We ran CHGNet 0.3.0 (machine-learned potential) on SrCaHf2O6 (space group P4/mmm) and found that its volume is 14.0 Å³/atom.

We ran r²SCAN on SrGeTeS₆ (space group #149) and found that its volume is 24.9 Å³/atom.

When GeSi3 (space group P-4m2) (+3.6% biaxial strain in the (100) plane) is calculated with GGA-PBEsol, the lowest optical phonon at the zone centre (negative if imaginary) is 125.7 cm⁻¹.

We ran GGA-PBEsol on NaPSeTe (space group #156) (under an applied pressure of 1.5 GPa) and found that its lattice constant a is 4.386 Å, its lattice constant c is 7.076 Å, its density is 3.670 g/cm³, its mean distance to the nearest neighbour is 2.533 Å, its shortest distance from Te to its first shell of neighbours is 2.382 Å and its longest distance from Te to its first shell of neighbours is 2.382 Å.